Ba₃F₃N (Pm-3m)
functional: TPSSh
computed direct gap E_g,dir: 1.441 eV

Ag₄O₃S₃ (P1), biaxially strained by +1% in the (100) plane
functional: GW (G0W0@HSE06)
remark: doubtful
computed direct gap E_g,dir: 0.990 eV

Ba₂F₂OSe₂Zn₂ (I4/mmm)
functional: DFT-r2SCAN
computed direct gap E_g,dir: 2.348 eV

Cs2SeF2Cl4 (I4/mmm), +2.25% uniaxial strain along [110], other dimensions held
functional: DFT-HSE06
computed direct gap E_g,dir: 3.812 eV

CuFr₅O₂Te (P4/mmm), biaxially strained by -3% in the (110) plane
functional: DFT-HSE06
computed direct gap E_g,dir: 1.555 eV

Be2Cd2Se3S (Cm)
functional: AK13
computed direct gap E_g,dir: 2.923 eV

ScAl3N4 (Amm2), -1% biaxial strain in the (010) plane
functional: DFT-HSE06
computed direct gap E_g,dir: 4.406 eV

MgHfN2 (R-3m), at 5 GPa
functional: DFT-HSE06
computed direct gap E_g,dir: 3.488 eV

S₂SeSr₂ (C2/m), at the lattice parameters of Ba₂SeS₂
functional: DFT-HSE06
computed direct gap E_g,dir: 2.288 eV

Al₂MgSe₄ (I-42m)
functional: r2SCAN+D3(BJ)
computed direct gap E_g,dir: 2.788 eV

rhombohedral LaGaO3 (R-3c), -1% uniaxial strain along [0001]
functional: DFT-r2SCAN
computed direct gap E_g,dir: 4.530 eV
expt.: unstrained LaGaO3 (orthorhombic perovskite, Pnma): band gap = 4.4 eV

S₃SeZn₄ (P-4m2), at 8 GPa
functional: DFT-PBEsol
computed direct gap E_g,dir: 2.138 eV

BaSrLa4Cd2O10 (I422)
functional: DFT-HSE06
computed direct gap E_g,dir: 4.367 eV

Hg₂Mg₄SeTe₅ (P3m1), under uniaxial strain of -0.8% in the [11-20] direction
functional: r2SCANh
computed direct gap E_g,dir: 0.738 eV

AlH₂N (P3m1), at the lattice parameters of GaNH₂
functional: r2SCAN+D3(BJ)
computed direct gap E_g,dir: 5.688 eV

BrPZn₂ (I-42d), under uniaxial strain of -0.5% in the [001] direction
functional: DFT-r2SCAN
computed direct gap E_g,dir: 2.377 eV

pyrite-type SnO2 (Pa-3), +1.5% shear strain between [110] and [001]
functional: DFT-HSE06
computed direct gap E_g,dir: 2.742 eV
energy relative to the unstrained structure: 0.971 meV atom⁻¹
shear stress σ_s: 1.890 GPa
expt.: SnO2 (P42/mnm): band gap = 3.6 eV (n-type)

GeSi₂ (P-3m1), biaxially strained by -0.5% in the (0001) plane
functional: evGW@r2SCAN
computed direct gap E_g,dir: 2.161 eV

BaS₂Zn (R-3m)
functional: DFT-HSE06
computed direct gap E_g,dir: 4.242 eV

Ba₂LaNbO₆ (C2/m), under uniaxial strain of +1% in the [100] direction
functional: LC-ωPBE
computed direct gap E_g,dir: 10.14 eV
energy relative to the unstrained structure: 0.819 meV atom⁻¹
uniaxial stress (tension positive): 1.635 GPa

OS₂Sc₂ (Cmc2₁)
functional: rVV10
computed direct gap E_g,dir: 1.862 eV

K2CaPbO4 (P2/m)
functional: HISS+SOC
computed direct gap E_g,dir: 3.940 eV
modulus of rigidity (Hill average): 48.53 GPa
Hill Young's modulus E_H: 122.1 GPa
Poisson's ratio from the Hill-averaged bulk and shear moduli: 0.258
longitudinal wave velocity of the polycrystalline aggregate: 5.326 km s⁻¹
polycrystalline shear wave velocity: 3.041 km s⁻¹

Al₄As₄BSb (I-4m2)
functional: DFT-HSE06
computed direct gap E_g,dir: 1.065 eV

Pb₃Se₄Zn (I-42m)
functional: WC
computed direct gap E_g,dir: 0.625 eV

BaO₂Zn (R-3m), at 2 GPa
functional: DFT-HSE06
computed direct gap E_g,dir: 4.695 eV

GeS₂Se₂Sn (Cm)
functional: GAM
computed direct gap E_g,dir: 0.813 eV

Zn2BiSbO6 (R-3)
functional: HISS
computed direct gap E_g,dir: 4.650 eV
hole eff. mass (directional harmonic avg.): 0.998 m₀
modulus of rigidity (Hill average): 59.96 GPa
Hill Young's modulus E_H: 160.2 GPa
second-order elastic constant C11: 289.5 GPa
second-order elastic constant C12: 137.8 GPa

AsBr₆Li₂Na (R-3)
functional: r2SCAN0
computed direct gap E_g,dir: 4.837 eV

BrHORb₂ (P2₁/m), under uniaxial strain of -1% in the [001] direction
functional: DFT-HSE06
computed direct gap E_g,dir: 5.016 eV

BaBiIO₂ (I4mm)
functional: DD-r2SCANH
computed direct gap E_g,dir: 3.690 eV

F₃Li₃MoO₃ (R3), at 3 GPa
functional: DD-r2SCANH
computed direct gap E_g,dir: 7.653 eV

sinoite (N₂OSi₂), shear strain of +3.38% between the [001] and [100] directions
functional: DFT-HSE06
computed direct gap E_g,dir: 6.560 eV